Computed values

When HgMgSTe$_{3}$Zn$_{2}$ (#6) is calculated with LDA (remark: doubtful: it includes the strain energy of another functional's geometry), the formation energy referenced to the Pm phases of MgZn$_{3}$STe$_{3}$ and MgHg$_{3}$STe$_{3}$ is -3.533 meV/atom.